DFT results

When Ge0.3Si0.7 (alloy, amorphous) is measured, the optical gap is 1.5 eV (film, hydrogenated (a-Si1-xGex:H)). According to DFT (r2SCAN), ordered Ge$_{0.3}$Si$_{0.7}$ (Imm2, no. 44) (on the lattice of Sn3Si7) has a calculated energy gap of 0.75 eV.

According to rev-vdW-DF2, ordered Ge$_{0.8}$Sn$_{0.2}$ (R3m, no. 160) has a calculated energy gap of 0.00 eV.

At the hybrid DFT (HSE06) level, BeZnSeTe (Pmm2, no. 25) (+1.5% uniaxial strain along [001]) shows a calculated energy gap of 2.31 eV.

According to DFT (r2SCAN), Cs2Ba2AsSb (P4mm) has a calculated energy gap of 1.31 eV.

At the r²SCAN-L level, CdPbN2 (I-42d) shows a calculated energy gap of 0.00 eV.

According to PBE0, GaBNAs (P$\bar{6}$m2, no. 187) has a calculated energy gap of 1.22 eV.

At the evGW@r²SCAN level, CaZrO$_{3}$ (R$\bar{3}$c, no. 167) shows a calculated energy gap of 6.33 eV.

According to hybrid DFT (HSE06), MgCd$_{2}$Zn$_{3}$S$_{6}$ (P3m1, no. 156) has a calculated energy gap of 2.58 eV.